Computed values

| Formula | Symmetry | Case | Theory | Work function [eV] |
|---|---|---|---|---|
| (0001) ScTaN2 surface | #194 | - | DFT-PBE | 3.34 |
| (110) NiCuH surface | #123 | treated as non-magnetic | r2SCAN+rVV10 | 4.68 |
| (010) KNiIn4 surface | #63 | treated as non-magnetic | DFT (r2SCAN) | 3.74 |
| LiBC (lithium borocarbide) | #194 | (0001) surface plane | r2SCAN+rVV10 | 1.92 |
| PtGeAs | Pbca | (001) surface | r2SCAN+rVV10 | 4.50 |
| (10-12) Ba2ThN2 surface | #164 | - | r2SCAN+rVV10 | 2.35 |
| (114) Pd2ZnH2 surface | #139 | - | DFT-PBE | 4.46 |
| (001) HfPoSe surface | #62 | - | DFT (r2SCAN) | 4.61 |
| (100) YNi4In surface | #216 | treated as non-magnetic | DFT (r2SCAN) | 3.17 |
| (110) TiMo2 surface | #139 | - | DFT-PBE | 4.47 |
| BaTh3Si4 | Pmmn | (001) surface | DFT-PBE | 2.18 |
| Pt2Be | Fm-3m | (110) surface | DFT-PBE | 5.15 |
| (021) Pd4P surface | #65 | - | DFT (r2SCAN) | 4.80 |
| (211) LaRh surface | #221 | - | r2SCAN+rVV10 | 2.88 |
| (110) Hf2RePd surface | #225 | - | r2SCAN+rVV10 | 4.42 |
| ReP2 | Pnnm | (101) surface | DFT (r2SCAN) | 5.13 |